Calculated properties

Sr2FeNbO6 (Fm-3m); r²SCAN+U; log moment slope with log volume: 0.05; hydrostatic bulk modulus: 173 GPa